DFT results

| formula | symmetry | case | method | energy relative to the ordered P2 structure [meV atom⁻¹] |
|---|---|---|---|---|
| HfGe3O8 | P-1 | P-1 order with 41% unlike pairs | HSE06 | -1.181 |